monoclinic Sn3In3Au4 (P2/c, no. 13) by LDA → DOS within ~0.4 eV of EF 0.396 states/eV per atom
tetragonal MnRb2CsO4 (I-42m, no. 121) by PBEsol → volume per atom 21.0 Å3/atom
orthorhombic Pd2Nb (Immm, no. 71), +1.2% (001) biaxial strain by rMS-RPBEl → DOS within ~0.2 eV of EF 0.634 states/eV per atom, Fermi-surface average of vF 5.319 10⁵ m/s
Hf4Ru5Zn (P4/mmm) by MACE-MPA-0 (machine-learned potential) → enthalpy of formation -0.66 eV/atom
tetragonal Zn3Zr2Hf (I4/mmm, no. 139), I4/mmm ordering, 56% unlike pairs by r2SCAN → ρ 8.524 g/cc, average nearest-neighbor distance ⟨dNN⟩ 2.846 angstrom, cell length a 4.675 angstrom, c 19.86 angstrom
tetragonal ScCa2O3F (P4/nmm, no. 129) by DD-r²SCANH → calculated smallest valence-to-conduction band gap at the same k-point 6.747 eV
Cs2NiTeO6 (P-3m1), at 12 GPa by HSE06 → calculated smallest valence-to-conduction band gap at the same k-point 3.385 eV
tetragonal Ni2PtRuGe2 (P4mm, no. 99) by r2SCAN → magnetic moment 0.16 Bohr magnetons per atom
cubic LuCs3F6 (Fm-3m, no. 225) by SCAN+rVV10 → enthalpy of formation -3.55 eV/atom
Y3Sc2SiTe5 (C2/m), +1.6% biaxial strain in the (010) plane by N12 → DOS within ~0.4 eV of EF 0.338 states/eV per atom
Y2BiO2 (I4/mmm), at 2.5 GPa by r2SCAN → change in cell volume -3.097 %
cubic MnCrVGe (F-43m, no. 216), uniaxial strain ∥ [110]: -3.6% by LDA → DOS within ~0.2 eV of EF 1.097 states/eV per atom, Fermi-surface average of vF 2.251 10⁵ m/s, maximum spin magnetic moment on a single atom 0.000 μB, spin polarisation of the electronic states near the Fermi level -39.53 %